DD-PBE0 on HSE06 geometries predicts that iridium on the zirconium site (IrZr) in m-zirconium oxide (charge -2, spin 1/2, about C1 symmetry, nucleus: Zr with 7 O at 2.06 to 2.29 Å and 1 Ir at 2.83 Å, 2.83 Å from the atom with the most spin) (remark: hardly checked against measurements for such a metal; this charge is never the stable one; the isotropic part lacks core polarization) has an axial ⁹¹Zr hyperfine coupling b (A∥ = a + 2b) of 0.47 MHz.